Calculations on interstitial Ag in CaF2 (Fm-3m) with hybrid DFT (HSE06) (remark: this charge state isn't settled) yield a distance from the Ag atom to its nearest neighbour, F (charge +3) of 2.10 Å, a distance from the Ag atom to its nearest neighbour, F (charge +2) of 2.07 Å and a distance from the Ag atom to its nearest neighbour, F (charge +1) of 2.38 Å.